Computed values

Crystal & Space group & Method & Remark & Total-energy difference E − E_Imma [meV atom⁻¹] \\
\hline
cadmium titanate & Pnma, no. 62 & SevenNet-l3i5 (machine-learned potential) & - & -5.84 \\
lead hafnate & I4/mcm, no. 140 & LAK & doubtful: it includes the strain energy of another functional's geometry & 5.04 \\
TiLaNO$_{2}$ & Pmma, no. 51 & DFT (PBE) & doubtful: it includes the strain energy of another functional's geometry & -13.43 \\
InCu & Pm-3m, no. 221 & optB88-vdW & doubtful: it includes the strain energy of another functional's geometry & 46.11 \\
spinel magnesium gallate & Fd-3m, no. 227 & DFT (PBEsol) & doubtful: it includes the strain energy of another functional's geometry & 4.05 \\
rhombohedral lanthanum aluminate & - & r2SCAN meta-GGA & doubtful: it includes the strain energy of another functional's geometry & 0.03 \\